Computed values

[DFT-r2SCAN] BaAg₂SiTe₄ [I-42m, No. 121]: crystallographic density D_x = 5.72 g/cc, formation energy with respect to competing phases = 8 meV per atom, cohesive energy = 3.32 eV/atom
[DFT-r2SCAN] YPb₂Ge [Cmcm, No. 63]: crystallographic density D_x = 8.74 g/cc, formation energy with respect to competing phases = 112 meV per atom, cohesive energy = 3.79 eV/atom, DOS at E_F = 0.51 per eV per atom
[DFT-r2SCAN] CrVO4-type titanium orthosilicate: crystallographic density D_x = 3.55 g/cc, formation energy with respect to competing phases = 139 meV per atom, cohesive energy = 6.47 eV/atom
[DFT-r2SCAN] antifluorite Li2S [Fm-3m]: crystallographic density D_x = 1.66 g/cc, formation energy with respect to competing phases = -789 meV per atom, cohesive energy = 3.55 eV/atom [lab value: density 1.66 g/cm³ (given as specific gravity), cohesive energy 3.59 eV per atom (heats of formation)]
[DFT-r2SCAN] Tb2MgNi9Cu3B3 [R-3m]: crystallographic density D_x = 8.33 g/cc, formation energy with respect to competing phases = -24 meV per atom, DOS at E_F = 0.38 per eV per atom
[DFT-r2SCAN] SrSc8Hf9N18 [P-31m]: crystallographic density D_x = 9.04 g/cc, cohesive energy = 6.95 eV/atom, DOS at E_F = 0.216 per eV per atom
[DFT-r2SCAN] lithium orthoniobate [Pnma, No. 62]: crystallographic density D_x = 3.19 g/cc, formation energy with respect to competing phases = 27 meV per atom, cohesive energy = 5.42 eV/atom
[DFT-r2SCAN] LaZr2RuSb [P4/nmm]: crystallographic density D_x = 7.43 g/cc, formation energy with respect to competing phases = 92 meV per atom, cohesive energy = 5.64 eV/atom, DOS at E_F = 0.46 per eV per atom
[rev-vdW-DF2] Ga₂ZrTe₄ [R3m, No. 160]: crystallographic density D_x = 5.82 g/cc, formation energy with respect to competing phases = 106 meV per atom, DOS at E_F = 0.25 per eV per atom
[DFT-r2SCAN] TiSi₂N₄ [P6₃/mmc, No. 194]: crystallographic density D_x = 3.62 g/cc, cohesive energy = 5.97 eV/atom
[DFT-r2SCAN] Zr4AlPb2N2 [P63/mmc]: crystallographic density D_x = 7.87 g/cc, cohesive energy = 5.61 eV/atom, DOS at E_F = 0.399 per eV per atom
[DFT-r2SCAN] Mg₁₅SnTe₁₆ [I-43m, No. 217]: crystallographic density D_x = 3.80 g/cc, formation energy with respect to competing phases = 29 meV per atom, cohesive energy = 3.02 eV/atom
[r2SCAN0] LiBa₇Ca₈O₁₆ [P1, No. 1]: crystallographic density D_x = 4.62 g/cc, formation energy with respect to competing phases = 131 meV per atom
[DFT-r2SCAN] Y3Cu4Al2 [Amm2]: crystallographic density D_x = 5.71 g/cc, cohesive energy = 4.28 eV/atom, DOS at E_F = 0.607 per eV per atom
[DFT-r2SCAN] Mg₃Ga₆Al₄Sn₃P₁₆ [P-43n, No. 218]: crystallographic density D_x = 3.42 g/cc, formation energy with respect to competing phases = 18 meV per atom, cohesive energy = 3.66 eV/atom
[DFT-r2SCAN] Ba₄Tb₈Rh₁₄Ir₉ [P2/m, No. 10]: crystallographic density D_x = 12.38 g/cc, formation energy with respect to competing phases = 36 meV per atom, DOS at E_F = 0.64 per eV per atom